ScPd4Ga3 (R-3m)
functional: r²SCAN
absorption cross section per particle volume (C_abs/V) for a small sphere immersed in water, 400 to 700 nm: 21 μm²/μm³
absorption cross section per particle volume (C_abs/V) for a small sphere immersed in water, 700 to 1350 nm: 7.3 μm²/μm³

Ga1 Mg1 Zn1 (C2/m)
functional: r²SCAN
absorption cross section per particle volume (C_abs/V) for a small sphere immersed in water, 400 to 700 nm: 7.1 μm²/μm³
absorption cross section per particle volume (C_abs/V) for a small sphere immersed in water, 700 to 1350 nm: 3.4 μm²/μm³